1. Zn₇S₆Se (space group Imm2), (001) in-plane biaxial strain of -0.5%: DFT (r2SCAN) hole mass (harmonic mean over directions) 0.452 m_e, energy relative to the unstrained cell 0.331 meV/atom, mean in-plane stress, positive in tension -0.452 GPa
2. TiSO₅ (space group Pnma): DFT (PBE) (remark: doubtful) hole mass (harmonic mean over directions) 1.573 m_e
3. Ti₃SrBa₂O₉ (space group P3̄m1), -1% [112̄0] uniaxial strain: vdW-DF2 hole mass (harmonic mean over directions) 1.207 m_e
4. ordered Ge₀.₂₅Si₀.₇₅ (space group Cm), +2% [001] uniaxial strain: GFN1-xTB (tight binding) (remark: doubtful: the gap is so narrow that the bands may be inverted) hole mass (harmonic mean over directions) 0.400 m_e
5. Ga5AlP2As4 (space group R3): DFT (PBEsol) hole mass (harmonic mean over directions) 0.178 m_e
6. Ti₂ZrPb₃O₉ (space group Cm): DFT (PBEsol) hole mass (harmonic mean over directions) 0.526 m_e
7. ordered ZnSe₀.₂₅Te₀.₇₅ (space group P4̄m2): DFT (r2SCAN) hole mass (harmonic mean over directions) 0.247 m_e
8. ordered In₀.₂Ga₀.₄Al₀.₄As (space group Cm), (001) in-plane biaxial strain of -1%: DFT (r2SCAN) hole mass (harmonic mean over directions) 0.188 m_e, energy relative to the unstrained cell 2.080 meV/atom, mean in-plane stress, positive in tension -1.343 GPa